DFT results

| formula | space group | theory | remark | magnetic moment [μB per atom] |
|---|---|---|---|---|
| LuV(BO₃)₂ | R3̄, no. 148 | r2SCAN | the magnetic order is undecided | 0.2 |
| ZnGaGeN₃ | P2₁, no. 4 | HSE06 | - | 0.0 |
| La2PbN | P4/nmm | LDA | - | 0.0 |
| KAu₃SnSi₂Te₆ | P312, no. 149 | r²SCAN+rVV10 | - | 0.0 |
| CsNdO₂ | P6₃/mmc, no. 194 | r²SCAN+rVV10 | 4f moments left out | 0.0 |
| MgZnIn₄Ge₂N₈ | Pm, no. 6 | r²SCANh | - | 0.0 |
| SeS₂ | P3̄m1, no. 164 | HSE06+D3 | - | 0.0 |
| Li₂SiN₄S | I4̄, no. 82 | r2SCAN | - | 0.0 |
| Ti₂Co₃Sn₂ | R3m, no. 160 | r2SCAN | the magnetic order is undecided | 0.0 |
| La₂Ga₂Te | R3̄m, no. 166 | r²SCAN+rVV10 | - | 0.0 |
| PbBiTe₂ | R3̄m, no. 166 | r2SCAN | - | 0.0 |
| Pd₄Be₇Si | R3̄m, no. 166 | r2SCAN | - | 0.0 |
| KCu₃O₂ | I4₁/acd, no. 142 | r²SCAN+U | - | 0.0 |
| NdPaO₄ | R3̄m, no. 166 | r²SCANh | 4f moments left out | 0.0 |
| Ti5MoGa2H2 | P4/mmm | r2SCAN | - | 0.1 |
| MoGaGe₂ | P4₂/mnm, no. 136 | r2SCAN | - | 0.0 |
| Sn2Ge3SiO12 | Cmm2 | r2SCAN | - | 0.0 |
| AsTe₂ | P3̄m1, no. 164 | r²SCAN+rVV10 | - | 0.0 |
| Li7I8 | Cm | r²SCAN+D4 | - | 0.0 |
| CoMn3N4 | C2/m | r2SCAN | - | 0.0 |
| Mg(NO₃)₂ | Pa3̄, no. 205 | HSE06 | - | 0.0 |
| K₄Zn₂Sn₁₂Ge₉ | P4₂/mmc, no. 131 | r2SCAN | - | 0.0 |
| ZnGaSnAs3 | C2221 | r²SCAN+rVV10 | - | 0.0 |
| TlNbO2F2 | Cc | r²SCAN+rVV10 | - | 0.0 |